Calculated properties

According to r2SCAN+rVV10, monoclinic Cl1 Cs1 Pa1 Se2 [P2_1/m] has an electron occupation of the 5p subshell per cesium atom of 6.0, a band center ε_5p − E_VBM of occupied Cs states of -9.13 eV, an electron occupation of the 6d subshell per protactinium atom of 2.3, an electron occupation of the 5f subshell per protactinium atom of 1.8, a band center ε_5f − E_VBM of occupied Pa states of -1.05 eV and an electron occupation of the 4p subshell per selenium atom of 4.6.
According to DFT-r2SCAN, Sr4Pd [Pm-3m] has an electron occupation of the 4d subshell per palladium atom of 9.8 and a Pd 4d-band center vs. EF (occupied states) of -2.85 eV.
According to r2SCAN+U, cubic cerium manganese chromium oxide CeMn3Cr4O12 [Im-3] has an electron occupation of the 3d subshell per chromium atom of 4.1, a band center ε_3d − E_VBM of occupied Cr states of -3.70 eV, an electron occupation of the 2p subshell per oxygen atom of 5.0 and a band center ε_2p − E_VBM of occupied O states of -4.89 eV.
At the DFT-r2SCAN level, Hf3Rh2CuAl3 [P-62m] shows an electron occupation of the 3p subshell per aluminum atom of 2.4 and an Al 3p-band center vs. EF (occupied states) of -3.23 eV.
At the r2SCAN+U level, MgInMoO4 [Imma] shows an electron occupation of the 5s subshell per indium atom of 0.5, a band center ε_5s − E_VBM of occupied In states of -5.76 eV, an electron occupation of the 5p subshell per indium atom of 0.7, a band center ε_5p − E_VBM of occupied In states of -4.40 eV, an electron occupation of the 4d subshell per molybdenum atom of 4.1 and a band center ε_4d − E_VBM of occupied Mo states of -2.42 eV.
At the DFT-r2SCAN level, monoclinic In1 P2 S3 Sc6 [C2/m] shows an electron occupation of the 3d subshell per scandium atom of 1.9, a Sc 3d-band center vs. EF (occupied states) of -3.02 eV, an electron occupation of the 5s subshell per indium atom of 1.3, an In 5s-band center vs. EF (occupied states) of -5.78 eV, an electron occupation of the 5p subshell per indium atom of 2.5 and an In 5p-band center vs. EF (occupied states) of -1.68 eV.
According to r2SCAN+rVV10, C19H10O3 [P-1] has an electron occupation of the 2p subshell per carbon atom of 2.6, a band center ε_2p − E_VBM of occupied C states of -5.35 eV, an electron occupation of the 1s subshell per hydrogen atom of 0.7, a band center ε_1s − E_VBM of occupied H states of -6.43 eV, an electron occupation of the 2p subshell per oxygen atom of 4.2 and a band center ε_2p − E_VBM of occupied O states of -5.01 eV.
According to DFT-r2SCAN, tetragonal lanthanum molybdenum nitride La3Mo2N6 [I4/mmm] has an electron occupation of the 5d subshell per lanthanum atom of 1.4, a La 5d-band center vs. EF (occupied states) of -3.89 eV, an electron occupation of the 4f subshell per lanthanum atom of 0.2, a La 4f-band center vs. EF (occupied states) of -2.80 eV, an electron occupation of the 4d subshell per molybdenum atom of 4.0 and a Mo 4d-band center vs. EF (occupied states) of -4.69 eV.
At the DFT-r2SCAN level, hexagonal molybdenum gallium tin carbide Mo4GaSnC2 [P-6m2] shows an electron occupation of the 4d subshell per molybdenum atom of 5.2, a Mo 4d-band center vs. EF (occupied states) of -3.43 eV, an electron occupation of the 4s subshell per gallium atom of 1.1, a Ga 4s-band center vs. EF (occupied states) of -6.81 eV, an electron occupation of the 4p subshell per gallium atom of 2.1 and a Ga 4p-band center vs. EF (occupied states) of -3.41 eV.
According to r2SCAN+rVV10, monoclinic HAsO3 (metaarsenic acid) [P2_1/c] has an electron occupation of the 2p subshell per oxygen atom of 4.9 and a band center ε_2p − E_VBM of occupied O states of -2.20 eV.
At the DFT-r2SCAN level, Mg2Co5B4 [Fmmm] shows an electron occupation of the 3d subshell per cobalt atom of 7.9, a Co 3d-band center vs. EF (occupied states) of -2.32 eV, an electron occupation of the 2p subshell per boron atom of 2.8 and a B 2p-band center vs. EF (occupied states) of -4.13 eV.
At the r2SCAN+rVV10 level, NOCl [P21/c] shows an electron occupation of the 2p subshell per nitrogen atom of 2.5, a band center ε_2p − E_VBM of occupied N states of -7.64 eV, an electron occupation of the 3p subshell per chlorine atom of 5.4, a band center ε_3p − E_VBM of occupied Cl states of -0.87 eV, an electron occupation of the 2p subshell per oxygen atom of 3.7 and a band center ε_2p − E_VBM of occupied O states of -8.08 eV.
According to DFT-r2SCAN, tetragonal Ag2 Bi1 La1 O2 S2 [P4mm] has an electron occupation of the 3p subshell per sulfur atom of 4.9 and a band center ε_3p − E_VBM of occupied S states of -2.26 eV.
At the r2SCAN+U level, orthorhombic strontium yttrium iron oxide Sr4Y2Fe6O15 [Fmm2] shows an electron occupation of the 4d subshell per yttrium atom of 1.2, a band center ε_4d − E_VBM of occupied Y states of -4.74 eV, an electron occupation of the 3d subshell per iron atom of 5.9, a band center ε_3d − E_VBM of occupied Fe states of -5.55 eV, an electron occupation of the 2p subshell per oxygen atom of 5.2 and a band center ε_2p − E_VBM of occupied O states of -3.84 eV.
According to DFT-r2SCAN, tetragonal W-Rh-Cu compound W2Rh9Cu [P4/mmm] has an electron occupation of the 5d subshell per tungsten atom of 4.7, a W 5d-band center vs. EF (occupied states) of -3.66 eV, an electron occupation of the 4d subshell per rhodium atom of 8.2, a Rh 4d-band center vs. EF (occupied states) of -3.14 eV, an electron occupation of the 3d subshell per copper atom of 9.7 and a Cu 3d-band center vs. EF (occupied states) of -2.56 eV.
According to DFT-r2SCAN, trigonal Ba3 In1 O9 Te2 [P-3m1] has an electron occupation of the 5p subshell per barium atom of 5.9, a Ba 5p-band center vs. EF (occupied states) of -13.30 eV, an electron occupation of the 5s subshell per indium atom of 0.6, an In 5s-band center vs. EF (occupied states) of -6.96 eV, an electron occupation of the 5p subshell per indium atom of 0.7 and an In 5p-band center vs. EF (occupied states) of -5.75 eV.